DFT results

Si on Cu sites at the (211) twin boundary in θ-CuAl2, substituting on the most compressed Cu site, one solute atom per 0.74 nm²; r2SCAN (remark: not checked against measurements); segregation energy from a substitutional site in bulk CuAl2 (negative if bound): 0.07 eV